## BaSi2O2N2 [Pbcn, No. 60], (1 0 0) surface, against: ZnO
band alignment in G0W0 (on r²SCAN's bands) results
E_CBM − E_CBM(ZnO) at the G₀W₀ level: 6.10 eV
hole barrier height Φh from ZnO (G0W0): -3.48 eV
G0W0 limiting barrier height from ZnO: -3.48 eV